P substituting for Se in Sn3Ge4SeTe6 (R3m) (1 in 4) was studied in DFT-r2SCAN, where its substitutional energy equals 1.09 eV.
Within DFT-HSE06, orthorhombic WMg3N3 (Cmcm) (remark: doubtful) is found to have a calculated band gap of 1.03 eV.